First-principles data

potassium lithium cadmium fluoride K3LiCd2F9 in P-3m1 by r2SCAN -> ΔEf -2.62 eV per atom
rubidium potassium iron oxide Rb4K2Fe2O5 in C2/m by r2SCAN+U -> single-crystal elastic constant C46 6.8 GPa
lithium scandium chloride LiScCl4 in P2/m by r2SCAN+rVV10 shifted to the HSE06 gap -> principal refractive index at 589 nm (axis inclined 28° to c) 1.80, n (E ∥ b, λ = 589 nm) 1.85, n(589 nm) at 26° from the a axis 1.90
nickel palladium aluminum phosphide Ni4PdAlP in P4/mmm by r2SCAN -> volume per atom 11.9 Å³ per atom